crystal & space group & case & method & remark & result \\
\hline
YNiCu & - & (110) film, about 9 Å thick (on the ordered crystal's own axes), with Zn for the outermost Cu & DFT (PBEsol) & - & density of states within about 0.2 eV of the Fermi energy 0.655 states/eV per atom \\
orthorhombic Mn$_2$Fe$_2$CoPd$_2$Ni & No. 69 & - & HSE06 hybrid DFT & doubtful: it includes the strain energy of another functional's geometry & mixing energy relative to Fe$_4$CoPd$_2$Ni and Mn$_4$CoPd$_2$Ni in the I4/mmm structure 67.87 meV/atom \\
Pt3AuSb8 & R-3 & (0001) surface, 11.3 Å film & r2SCAN meta-GGA & - & average nearest-neighbour interatomic distance 2.663 Å; geometric slab thickness excluding atomic radii 9.967 Å; closest atom–atom distance 2.606 Å \\
monoclinic LaGaSe$_2$ & No. 6 & tellurium-on-selenium substitution (TeSe) (next to 1 Ga), 8.33% Te doping & HSE06 hybrid DFT & - & lattice constant a 4.238 Å; unit cell dimension b 4.292 Å; lattice constant c 5.904 Å; d$_{avg}$ (doped site to nearest atom) 2.633 Å; atomic volume change ΔΩ/Ω$_0$ 1.899 % \\
rhombohedral Cd$_7$S$_6$Se & No. 160 & tellurium-on-sulfur substitution (TeS) (site 2 of 6), site fraction 1/18 & r2SCAN meta-GGA & - & substitution energy E$_{sub}$ 0.74 eV \\
tetragonal Ti$_5$Nb$_2$Au & No. 139 & neutral vacancy on the titanium sublattice (VTi) (next to 2 Au, 4 Nb and 2 Ti), vs. pure elements, 32 atoms/cell & TM & doubtful: it includes the strain energy of another functional's geometry & E$_f$ 2.19 eV \\
Ta2NbW5 & I4/mmm & (100) surface, 6.8 Å film & HSE12s & - & calculated VBM–CBM gap 0.00 eV \\
hexagonal Ba$_2$PdCuP$_2$ & No. 187 & (11-20) surface, film 4.2 angstroms in thickness & r2SCAN meta-GGA & - & γ$_{surf}$ 0.76 J/m^2 \\
MgPtAs & F-43m & (110) surface, 6.4 Å film & vdW-DF-cx & doubtful & density of states within about 0.2 eV of the Fermi energy 0.464 states/eV per atom \\
YNi2Zn & Pmma & - & PET-OMat-S (machine-learned potential) & - & enthalpy of formation -0.44 eV/atom \\
tetragonal TiW$_4$ & No. 87 & (100) surface, film 10.6 angstroms in thickness & HSE06 hybrid DFT & - & workfunction 4.42 eV \\
orthorhombic TlTaSe$_3$ & No. 62 & (001) surface, film 22.1 angstroms in thickness & HSE06 hybrid DFT & - & average nearest-neighbour interatomic distance 2.600 Å; geometric slab thickness excluding atomic radii 21.77 Å; closest atom–atom distance 2.358 Å \\
HfZrTiNi4As3P & Pm & - & HSE06 hybrid DFT & doubtful: it includes the strain energy of another functional's geometry & mixing energy relative to HfZrTiNi$_4$As$_4$ and HfZrTiNi$_4$P$_4$ in the Pm structure 4.130 meV/atom \\
tetragonal ScPtIn$_2$ & No. 139 & (100) surface, film 9.0 angstroms in thickness & SevenNet-0 (machine-learned potential) & - & γ$_{surf}$ 0.78 J/m^2 \\
tetragonal KTlCl$_4$ & No. 88 & (001) surface, film 7.5 angstroms in thickness & mBEEF & - & calculated direct band gap 3.270 eV \\
β-V$_2$O$_5$ & No. 11 & iridium-on-vanadium substitution (Ir$_{\mathrm{V}}$) (4-fold site), site fraction 1/8 & r2SCAN+D3(BJ) & - & total spin magnetic moment of the cell 2 μ_B \\
MgSiO$_3$ perovskite & - & platinum-on-magnesium substitution (PtMg), site fraction 1/8 & r2SCAN+D3(BJ) & - & calculated energy of the lowest unoccupied state relative to the highest occupied state 1.537 eV \\
tetragonal LiAg$_3$Br$_4$ & No. 121 & lead-on-lithium substitution (PbLi), site fraction 1/4 & HSE06 hybrid DFT & - & calculated max. energy gap near E$_F$ 2.979 eV; calculated energy of the lowest unoccupied state relative to the highest occupied state 0.000 eV \\
tetragonal PtAg & No. 129 & (110) surface, film 3.9 angstroms in thickness & r2SCAN meta-GGA & - & average nearest-neighbour interatomic distance 2.738 Å; geometric slab thickness excluding atomic radii 2.038 Å; closest atom–atom distance 2.641 Å \\
monoclinic Co$_2$Pd$_3$Ni$_3$ & No. 8 & - & N12 & - & density of states within about 0.4 eV of the Fermi energy 1.331 states/eV per atom; spin polarization around the Fermi energy -63.11 %; largest atomic spin magnetic moment 1.759 μ_B \\
A15 Nb$_3$Ir & - & - & HISS & - & density of states within about 0.4 eV of the Fermi energy 0.394 states/eV per atom \\
Ru$_2$Rh$_2$NiAl$_5$ & - & thin (110)-oriented layer, thickness t ≈ 8 Å & vdW-DF3-opt1 & - & density of states within about 0.2 eV of the Fermi energy 0.528 states/eV per atom \\
tetragonal Ca$_3$ZrPd$_4$ & No. 123 & - & r2SCAN meta-GGA & - & density of states within about 0.4 eV of the Fermi energy 0.465 states/eV per atom \\
Co$_2$Pt & - & thin (001)-oriented layer, approx. thickness 11 Å, Fe instead of the outermost Co & HISS & - & calculated VBM–CBM gap 0.00 eV \\
monoclinic TlNi$_3$O$_6$ & No. 12 & (010) surface, film 12.7 angstroms in thickness & r2SCAN+rVV10 & - & largest atomic spin magnetic moment 0.816 μ_B \\
La3ZnIn2 & P4/mmm & (110) surface, 8.0 Å film & DFT (PBEsol) & - & γ$_{surf}$ 0.90 J/m^2 \\
orthorhombic Mg$_2$Y$_2$Cu & No. 72 & (110) surface, film 11.5 angstroms in thickness & DFT (PBEsol) & - & workfunction 3.40 eV \\
orthorhombic In$_2$Al & No. 70 & - & HSE06 hybrid DFT & doubtful & density of states within about 0.4 eV of the Fermi energy 0.355 states/eV per atom \\
tetragonal ordered NiGa$_{0.8}$Al$_{0.2}$ & No. 123 & (101) surface, film 8.5 angstroms in thickness & HSE06 hybrid DFT & doubtful: it includes the strain energy of another functional's geometry & γ$_{surf}$ 2.03 J/m^2 \\
tetragonal Zr$_2$MoCu & No. 123 & (110) surface, film 9.4 angstroms in thickness & r2SCAN meta-GGA & - & average nearest-neighbour interatomic distance 2.750 Å; geometric slab thickness excluding atomic radii 7.071 Å; closest atom–atom distance 2.719 Å \\
orthorhombic LuH$_2$O$_2$Cl & No. 62 & - & B1WC & - & calculated max. energy gap near E$_F$ 6.257 eV; calculated energy of the lowest unoccupied state relative to the highest occupied state 6.257 eV \\
monoclinic BiTeO$_3$I & No. 14 & neutral tellurium on the iodine site (TeI), 24-atom simulation cell & HSE06+D3 & - & average outward movement of the atoms coordinating the defect site -0.065 Å; largest host-atom relaxation distance 0.152 Å \\